crystal; space group; case; method; remark; result
SiC; P6_3mc; Li occupying an interstitial site at a (4,1) stacking fault lying in the (0001) plane, 4H polytype, Zhdanov numbers counted towards the Si face, charge +1, relative to its lowest site in the bulk on the polar fault's lower-energy side; HSE06 on r2SCAN geometries (VASP); "not checked against measurements; uncertain by about 0.005 eV from the potential step across the fault"; "defect site energy at a distance of 0.9 Å from the central plane of the fault in the anion-face direction (coordination: 4 C) 0.069 eV; defect site energy at a distance of 3.5 Å from the central plane of the fault in the anion-face direction (coordination: 4 C) 0.009 eV"
Ge; Fd-3m; interstitial Li atom at a coherent twin interface on the (111) plane, charge +1, relative to its lowest site in the bulk; r2SCAN (VASP); "not checked against measurements; the reference site may not be converged"; E_site at d = 8.2 Å from the fault center (next to 6 Ge) 0.483 eV